Compound & Space group & Case & Functional & Remark & Result \\
\hline
gas-phase dissociative ionization e⁻ + Co(acac)(C2H4) → Co(C2H4) + acac⁺ (rearranged) + 2 e⁻ & - & acac: acetylacetonato & PBE0-D3(BJ)//ωB97X-D3(BJ) & not checked against measurements; a ground state's spin is unsure & reaction threshold energy from thermochemistry at 0 K 13.04 eV \\
bare Mo(110) & - & Si atom (bonded to 2 F, and to 3 Mo of the surface) of intact adsorbed SiF2, coverage 0.89 per nm² & r²SCAN+rVV10 & - & shortest Si-F bond distance 1.59 angstrom; longest Si–F bond 1.68 angstrom; minimum adsorbate–substrate bond length d(Si–Mo) 2.45 angstrom; longest Si–Mo(surf) bond length 2.74 angstrom; height z (z = 0 at the top heavy atom of the adsorbate-free surface) 2.0 angstrom \\
a-InGaZnO (In:Ga:Zn = 1:4:1) & - & O atom (bonded to 1 In, 2 Ga and 1 Zn; 3.94 Å from the defect) at interstitial H (charge -1; as a hydroxyl; nearest metals Ga at 2.3 Å, Ga at 2.5 Å, Ga at 2.5 Å, Ga at 2.6 Å and Ga at 2.7 Å) & DFT (r2SCAN) & not checked against measurements; a learned potential made the glass; it may ionize in a larger cell; metals trap two of the electrons, and in HSE06 such forms are almost never as stable as charge +1; without the cell's charged background, about 0.2 eV higher per unit of positive charge; with the core hole its sign may differ & O 1s XPS binding energy shift (initial-state approximation) referenced to the mean of all O sites in the defect-free film 0.32 eV; change in the atom's initial-state O 1s binding energy on introducing the defect 0.02 eV \\
monoclinic Ga2O3 & - & Zn–Mg complex (Zn_Ga–Mg_Ga), charge -1, spin 1/2, on the Ga site with 4 O at a mean 1.84 Å and the Ga site with 6 O at a mean 2.00 Å, about C1 symmetry, nucleus: Ga with 4 O at 1.83 to 1.87 Å, 3.36 Å from the atom with the most spin & PBEsol on HSE06 geometries & - & nuclear quadrupole coupling constant (NQCC) of gallium-69 -17.4 MHz; Voronoi spin population of the atom -0.001 electrons \\
Cu substituting for Si at the coincidence interface of B20 CoSi(001) with Ta-terminated WC-type TaN(0001) & - & substituting on the most open Si site, one solute atom per 1.54 nm², matched at 8:21 surface cells, rotated by 0°, TaN strained by -0.5% and -1.5% & DFT (r2SCAN) & not checked against measurements; an idealized interface, with no sites tried inside the TaN; r2SCAN probably overstates its magnetism; the host has moments that may be an artifact; the interface was relaxed in a higher electronic state & impurity segregation energy with respect to a substitutional lattice site in bulk CoSi (negative if bound) -0.80 eV \\
SiH2Cl2-adsorbed fluorinated α-Al2O3(0001) slab with 5.1 terminal and 5.1 bridging F per nm² & - & coverage 0.73 per nm², intact & r²SCAN+rVV10 & at best metastable, as a reacted form is lower in r2SCAN+rVV10 & surface preparation energy (distortion to the adsorption geometry) 0.52 eV; ΔE_def of the adsorbate 0.10 eV; ΔE_int of the deformed adsorbate and slab -1.11 eV; nonlocal correlation contribution to the adsorption energy (dispersion) -0.28 eV; change in vibrational zero-point energy (ZPE) due to adsorption 0.03 eV; top harmonic vibrational wavenumber of the adsorbate 2333 cm⁻¹ \\
the reaction Al(CH3)(Cp)* → Al(Cp)* + CH3* on Al-terminated NiAl(100) & - & - & harmonic transition-state theory on rev-vdW-DF2 & this method missed its lab check on barriers; an adsorbate's ring lies on the surface, and has nearly left its metal; the saddle is mainly another motion than the bond's breaking & log10(kf/s⁻¹) at 200 °C 6.1; log10(kf/s⁻¹) at 300 °C 7.2; log10(kf/s⁻¹) at 400 °C 7.9; log10(k_rev/s⁻¹) at 300 °C, per site at unit coverages 4.0 \\
O-site N near the a-Al2O3/a-InGa3Zn2O8 interface & - & 1.2 Å into the amorphous Al2O3 from interface 1, at a site bonded to 2 Al + 1 Ga & hybrid DFT (HSE06) & one site in one model; this method missed its lab check & isotropic N-14 hyperfine coupling constant of the atom with the largest spin density, charge state +3 31.0 MHz \\
Ru & P63/mmc, #194 & freestanding 0.68 nm thick membrane with (11-20) surface orientation, made, 5 atomic layers, with 5 F atoms/nm² adsorbed in an ordered layer on the top face, 300 K, current along [1-100] & PBEsol on rescaled r²SCAN geometries & not checked against measurements; functionals differ widely on its moments & Sharvin conductance per width GSh/W at a Fermi-level offset of -0.2 eV 5.94 G₀/nm; Sharvin conductance per width GSh/W at a Fermi-level offset of -0.1 eV 6.05 G₀/nm; Sharvin conductance per width GSh/W at a Fermi-level offset of +0.1 eV 6.02 G₀/nm; Sharvin conductance per width GSh/W at a Fermi-level offset of +0.2 eV 6.42 G₀/nm \\
wurtzite GaN & - & Be–As complex (Be_Ga–As_N), charge 0, spin 1/2, about Cs symmetry, nucleus: Ga with 4 N at 1.97 to 1.98 Å, 3.14 Å from the atom with the most spin & r²SCAN on HSE06 geometries & the isotropic part lacks core polarization; in a test radical the isotropic part was over 25% off the all-electron value & isotropic hyperfine parameter a(⁶⁹Ga) -13.9 MHz; b(⁶⁹Ga) (axial hf term, A∥ = a + 2b) 0.95 MHz \\
gaseous HfCl2(NH2)2 & - & name: diamidodichlorohafnium & binary-encounter-Bethe (BEB) theory on G0W0 levels//ωB97X-D3(BJ) & not checked against measurements & 12 eV total electron ionisation (EI) cross-section 0.447 Å²; 15 eV total electron ionisation (EI) cross-section 2.82 Å²; 20 eV total electron ionisation (EI) cross-section 6.86 Å²; 30 eV total electron ionisation (EI) cross-section 12.1 Å²; 50 eV total electron ionisation (EI) cross-section 16.1 Å²; 70 eV total electron ionisation (EI) cross-section 16.9 Å² \\
amorphous InGaO_x (In/Ga = 1/2) & - & Ga atom (bonded to 5 O; 3.25 Å from the defect) at interstitial H (charge +1; as a hydroxyl; nearest metals Ga at 2.2 Å, Ga at 2.4 Å, Ga at 2.5 Å, In at 2.9 Å and Ga at 3.3 Å) & LAK on r²SCAN geometries & such values missed their lab check; a learned potential made the glass & C_Q(⁷¹Ga) -13.8 MHz \\
Fe & Im-3m, #229 & (100) cleavage through a layer of substitutional P on Fe sites, 3.22 P per nm² or 1 per 4 primitive cells of the plane, neutral cell, cut between atomic planes 1.39 Å apart & r²SCAN+rVV10 on rescaled PBEsol geometries & not checked against measurements & ideal work of separation to form two relaxed surfaces 4.97 J/m2 \\
gas-phase ligand exchange Ni(acac)2 + SiH3N(CH3)2 → Ni(N(CH3)2)(acac) + SiH3OC(CH3)(CHC(CH3)(O)) & - & acac: acetylacetonate & ωB97M-V//ωB97X-D3(BJ) & - & κ_Eckart (highest TS, 100 °C) 1; κ_Eckart (highest TS, 200 °C) 1; κ_Eckart (highest TS, 300 °C) 1; κ_Eckart (highest TS, 400 °C) 1 \\
Mo2N (fcc metal with ordered N in half of its octahedral holes)(001) / fcc Rh(111) junction & - & listed from the bottom up, matched at 5:15 surface cells, strained by up to 1.9%, each crystal's close-packed rows turned from the last one's by 4° & DFT (r2SCAN) & an idealized interface & interlayer spacing (between the lower Mo2N and the upper Rh) 2.29 Å; minimum N-Rh distance between the bottom Mo2N layer and the top Rh layer 2.19 angstrom; minimum Mo-Rh distance between the bottom Mo2N layer and the top Rh layer 2.44 angstrom \\
Ir(cod)Cp adsorbed on Ir(211) precovered with 7.7 CO per nm² & - & 1.82 nm² cell, cod: 1,5-cyclooctadiene & RPBE//rev-vdW-DF2 & the same calculation in rev-vdW-DF2 missed its lab check on clean surfaces & formation energy (against Ir(cod)Cp(g)) 0.73 eV \\